r²SCAN predicts that a substrate-free layer, 1.17 nm thick, parallel to the (001) plane of moly disilicide (MoSi<sub>2</sub>) [I4/mmm, No. 139] (9 atomic planes, both surfaces ending in Si 1.29 Å above the adjacent Mo plane as cut, ordered F overlayer adsorbed on the upper surface at a coverage of 9.7 atoms nm⁻²) has a height of F above the film's highest atom of 1.60 Å and a shortest distance from adsorbed F to Si of 1.60 Å.